compound  system  method  remark  result
Zn$_{0.1875}$Mg$_{0.8125}$S/Ge heterojunction (substrate: Ge(110))  -  HSE06+SOC  -  hole barrier from the first layer into the second -2.979 eV; calculated first layer's gap 4.110 eV; calculated second layer's gap 0.716 eV
6H-SiC(0001) with a VSb$_2$ overlayer  -  r2SCAN  -  interface energy 1.88 J/m²
Si(100) with an IrSi overlayer, with Ge segregation  -  r2SCAN  -  interface energy 1.25 J/m²
Se occupying the Si site at the SiO$_2$/Si(001) boundary, graded model  1.69×10¹⁴ per cm²  r2SCAN  another sort of site lies lower; energies inside the oxide are probably several eV too high; a lone dopant may differ; an idealized interface; this method failed its lab check  energy relative to the main interface site (in place of Si, in the interior of SiO2) 8.11 eV; energy relative to the main interface site (in place of O, in the interior of SiO2) -0.86 eV
a-Al$_2$O$_3$ with a crystalline AuNb overlayer, with 4.5 O/nm² at the interface  -  r2SCAN  a learned potential made the glass  work function of the parted electrode 4.986 eV; unrelaxed work of separation 2.462 J/m²
P63/mmc Ta3AlC2(0001) on Fd-3m Ge(111)  -  r²SCAN+rVV10  -  shortest distance across 2.63 Å; interface dipole 0.44 eV
Fddd BaAu2P4(111) on I-42d AgInS2(103)  -  r²SCAN+rVV10  -  work of separation 1.24 J/m²; shortest distance across 2.15 Å; interface dipole -1.89 eV
trigonal CaMg$_2$Sb$_2$(10-11) grown on tetragonal MgF$_2$(101)  -  r²SCAN+rVV10  -  work of separation 0.65 J/m²; shortest distance across 2.03 Å; interface dipole 0.43 eV
ScGa2 on 6H-SiC(000-1)  -  r²SCAN with HSE06 band edges  this method failed its lab check  electron barrier 1.16 eV; hole barrier 1.75 eV
WTe$_2$/PtTe$_2$ van der Waals heterostructure  -  r²SCAN+rVV10  -  binding energy 15.70 meV/Å²; spacing 3.856 Å; interface dipole -0.135 eV
Sb in place of Ge or Si at the interface of Si0.75Ge0.25 on Si(110)  1.19×10¹⁴ per cm²  r2SCAN  the alloy is an ordered stand-in  energy relative to the main interface site (in place of Si, in the interior of Si0.75Ge0.25) 0.01 eV; energy relative to the main interface site (in place of Ge, in the interior of Si0.75Ge0.25) 0.00 eV
I222 Ag2BaSnS4(001) on P21/c La2SiO5(100)  -  r²SCAN+rVV10  -  work of separation 0.66 J/m²; shortest distance across 2.53 Å; interface dipole 1.08 eV
Ba(110) in contact with La$_2$O$_3$(0001)  -  r²SCAN+rVV10  -  spacing 2.57 Å
a-Al$_{0.7}$Ti$_{0.3}$O$_{1.65}$/single-layer WSe$_2$  -  dielectric-dependent PBE0  a learned potential made the glass; this method failed its lab check  calculated insulator gap 6.059 eV
zircon-type ZrSiO$_4$(100) grown on cubic InAs(110)  -  r²SCAN+rVV10  -  work of separation 0.88 J/m²; shortest distance across 2.19 Å; interface dipole 0.15 eV
BL Sb$_2$Te$_2$Se  -  r²SCAN+rVV10  this method failed a lab check: work of separation  work of separation 0.314 J/m²